1. ZnMn2Se4 (space group Fd-3m): r²SCAN shear modulus of elasticity 19 GPa, Young's modulus 53 GPa
2. Ba(IO3)2 (space group C2/c): r2SCANh formation energy -1.11 eV atom⁻¹; vs experiment: formation enthalpy -1027 kJ/mol, or -1.183 eV/atom (298 K)
3. Ga2TeS2 (space group I41md): Boltzmann equation in r2SCAN+rVV10 r2SCAN BTE coherent share of κ_lat at 300 K 1.85 %, ratio of maximum to minimum directional lattice thermal conductivity at 300 K from the Boltzmann transport equation with the r2SCAN functional 1.06, minimum principal component of κph(300 K) from the BTE at the r²SCAN level 4.41 W m⁻¹ K⁻¹, mean fractional phonon linewidth at T = 300 K from r²SCAN Boltzmann transport calculations 1.08 %, directionally averaged lattice thermal conductivity κL at 300 K from the r2SCAN phonon BTE 4.50 W m⁻¹ K⁻¹
4. V3N2 (space group Pmn21), (121) surface plane: GGA-PBEsol E_surf 2.80 J/m^2
5. MgCN2 (space group R-3m): r2SCAN+rVV10 D_calc 2.48 g/cm³, formation energy ΔEcp relative to the most competing phases -324 meV atom⁻¹, E_coh 5.57 eV atom⁻¹
6. Cu2MoO5 (space group C2/m): r²SCAN magnetic moment per atom 0.00 μB per atom
7. Mg2PdIn (space group F-43m), (311) surface plane: r²SCAN (remark: perhaps lowered by a distortion) E_surf 0.75 J/m^2
8. HfTaN (space group P-3m1): r²SCAN shear modulus of elasticity 115 GPa, Young's modulus 298 GPa